Computed values

Calculations on ScRh4 (I4/m) with PBEsol+DMFT yield a largest long-lived d-shell local moment in the paramagnetic state of 0.108 μB, a maximum equal-time d-shell moment of 1.267 μB and a quasiparticle mass renormalisation of 1.197.